Q: What does HSE06-D3(BJ)//r²SCAN+rVV10 give for the reaction O-H* + O-Si(SiCl3)Cl2* → (O)2Si(SiCl3)Cl* + HCl (later ligand exchange; following O-H* + Si2Cl6 → O-Si(SiCl3)Cl2* + HCl; the grafted Si is bonded to one O of the surface; SiCl3 = trichlorosilyl) on OH-terminated amorphous SiO2 (4.1 OH/nm²) (lateral cell area of 1.45 nm²) (remark: not checked against measurements; may be largely strain; one patch of a glass that a learned potential made)?
A: The reaction energy (to the separated products) is 1.13 eV, the reaction energy (to the adsorbed products, before desorption) is 0.83 eV and the desorption energy of the gaseous product is 0.31 eV.

Q: What does optB88-vdW//rev-vdW-DF2 give for Si(CH3)3(N(CH3)2)* → Si(CH3)3* + N(CH3)2* on the Mo(110) surface (remark: not checked against measurements)?
A: The reaction energy (each species adsorbed separately) is -0.92 eV.

Q: What does r²SCAN+rVV10 give for the reaction Ru(tmm)(CO)3 → Ru(tmm)(CO)2* + CO* (Ru(tmm)(CO)3 = tricarbonyl(trimethylenemethane)ruthenium) at a full inhibitor layer of methanethiol (bound by MeSH → CH3S* + ½ H2; 6.3 per nm²), less one molecule per cell, on bare (0001) face of ruthenium (slab cell with a surface area of 1.57 nm²) (remark: not checked against measurements; a spectator ligand has slipped on or left its metal; the inhibitors move aside, over an unknown barrier)?
A: The reaction energy (from the separated reactants to the adsorbed products) is -1.79 eV.

Task: estimate the RPBE//rev-vdW-DF2 result for the reaction AlClI2* → AlClI* + I* on Al/Sc-terminated Al3Sc(111) (remark: this method puts whole depositions too far uphill).
Answer: reaction energy (each species adsorbed separately) -0.26 eV

Q: What does optB88-vdW//rev-vdW-DF2 give for the elementary step IrCl(CO)3* + Al* → Ir(CO)3* + AlCl* on Ir(111) (remark: this method puts whole depositions too far uphill)?
A: The reaction energy (each species adsorbed separately) is -1.24 eV.

Task: estimate the ωB97M-V//r²SCAN+rVV10 result for the reaction [C6H13S]* + Hf(NMe2)4 → NMe2* + [C6H13S]Hf(NMe2)3 (Hf(NMe2)4 = tetrakis(dimethylamido)hafnium) at a full inhibitor layer of hexanethiol (bound by HexSH + OH* → C6H13S* + H2O; 4.2 per nm²) on a-HfO2 with a surface OH coverage of 6.7 per nm² (slab cell with a surface area of 1.19 nm²) (remark: not checked against measurements; in the adsorbed product the ligand only bridges to the surface; one patch of a glass that a learned potential made).
Answer: reaction energy (from the separated reactants to the adsorbed products) 0.94 eV

Q: What does ωB97M-V//r²SCAN+rVV10 give for the reaction HCOOH → O2CH* + H* (by O-H scission) on a-Al2O3 with a surface OH coverage of 7.2 per nm² (slab cell with a surface area of 1.11 nm²) (remark: not checked against measurements; one patch of a glass that a learned potential made; the slab has a lower form)?
A: The reaction energy (from the separated reactants to the adsorbed products, with the surface annealed) is -1.51 eV.

Task: estimate the rev-vdW-DF2 result for the bond scission of adsorbed CH3CHC that gives CH2CHC* and H* on rhodium (111) (remark: not checked against measurements).
Answer: reaction energy (each species adsorbed separately) 0.07 eV

Q: What does HSE06-D3(BJ)//r²SCAN+rVV10 give for the reaction Ge2H6(g) → GeH3* + GeH3* (dissociative adsorption) at the two atoms of the upper terrace's last dimer (bare Si and bare Si) on otherwise H-covered Si(001)-2×1 with rebonded SB steps (4.73 nm² cell) (remark: not checked against measurements; other bonds change too; the product isn't quite the equation's)?
A: The reaction energy (from the separated reactants to the product) is -1.39 eV.